Q: What does HSEsol give for a two-dimensional crystal of BiSbTe3?
A: The theoretical band gap is 1.13 eV.

Task: estimate the WC result for CaAgAs [P63/mmc] (same cell size and shape as SrAgAs).
Answer: theoretical band gap 0.00 eV